Simulation summary

hexagonal BeScC (P6̄m2)
functional: r²SCAN
plasma energy in r2SCAN: 4.94 eV
resistivity at 300 K of a square wire 8 nm wide in r2SCAN: 21.1 μΩ cm
phonon-limited resistivity at 77 K by Ziman's formula in r2SCAN: 0.55 μΩ cm
rise of the phonon-limited resistivity with temperature at 300 K: 0.51 % per K
Drude lifetime of the electrons at 300 K in r2SCAN: 13.9 fs
ratio of the highest to the lowest resistivity by direction in r2SCAN: 1.14